Computed values

- ThNa2K2O4 [C2/m], (0 0 1) surface, 14.2 Å film: r2SCAN surface energy per unit area 0.33 J m⁻²